{"formula": "rhombohedral Bi", "sg": "R-3m", "case": "at 1 GPa", "xc": "DFT-LDA", "remark": "doubtful", "density of states within about 0.2 eV of the Fermi level [states/eV per atom]": 0.051}
{"formula": "RuNiSi2", "sg": "P4/mmm", "xc": "AM05", "density of states within about 0.2 eV of the Fermi level [states/eV per atom]": 0.341, "mean Fermi velocity [10⁵ m/s]": 4.778}
{"formula": "fluorite-type AuGa2", "xc": "vdW-DF-C09", "density of states within about 0.2 eV of the Fermi level [states/eV per atom]": 0.316, "mean Fermi velocity [10⁵ m/s]": 11.57}
{"formula": "rutile-type ruthenium dioxide", "case": "+1% uniaxial strain along [001], other dimensions held", "xc": "WC", "density of states within about 0.2 eV of the Fermi level [states/eV per atom]": 0.558, "energy relative to the unstrained cell [meV/atom]": 1.910, "uniaxial stress, positive in tension [GPa]": 5.759}
{"formula": "Ni2AgGe (nickel silver germanide)", "sg": "Fm-3m", "case": "on the lattice of Ni2AgSn", "xc": "r2SCAN meta-GGA", "density of states within about 0.2 eV of the Fermi level [states/eV per atom]": 0.662, "mean Fermi velocity [10⁵ m/s]": 5.098, "largest spin moment on one atom [μB]": 0.000}
{"formula": "hcp scandium", "xc": "r2SCAN meta-GGA", "density of states within about 0.2 eV of the Fermi level [states/eV per atom]": 1.946, "mean Fermi velocity [10⁵ m/s]": 2.309}
{"formula": "intermetallic Ru2Pt", "sg": "P-3m1", "xc": "PW91", "density of states within about 0.2 eV of the Fermi level [states/eV per atom]": 1.101, "mean Fermi velocity [10⁵ m/s]": 4.947}
{"formula": "AuCd-type MoPt", "xc": "GGA-PBE", "density of states within about 0.2 eV of the Fermi level [states/eV per atom]": 0.758, "mean Fermi velocity [10⁵ m/s]": 3.652}